First-principles data

Br2CaCl4SbTl (C2); r2SCAN meta-GGA; lowest optical phonon at the zone centre (negative if imaginary): 22.79 cm⁻¹; mean electronic relative permittivity: 3.522; long-wavelength refractive index (mean over directions): 1.877